Computed values

theta-alumina, Si-Ga pair (Si_Al–Ga_Al), charge 0, spin 1/2, on the Al site with 4 O at a mean 1.77 Å and the Al site with 4 O at a mean 1.77 Å, about C1 symmetry
functional: DD-PBE0 on HSE06 geometries
remark: this charge is never the stable one
total net spin on aluminum atoms: 0.04 electrons
total net spin on gallium atoms: 0.24 electrons
total net spin on oxygen atoms: 0.45 electrons
total net spin on silicon atoms: 0.26 electrons

wurtzite AlN [P63mc], B on Al's site next to B on Al's site, charge +1, spin 1/2, about C1 symmetry
functional: PBEsol on HSE06 geometries
total net spin on aluminum atoms: 0.03 electrons
total net spin on boron atoms: 0.00 electrons
total net spin on nitrogen atoms: 0.97 electrons

cubic diamond (carbon), Mg-Al pair (Mg_C–Al_C), charge 0, spin 1/2, about Cs symmetry
functional: DD-PBE0 on HSE06 geometries
total net spin on aluminum atoms: 0.04 electrons
total net spin on carbon atoms: 0.95 electrons
total net spin on magnesium atoms: 0.01 electrons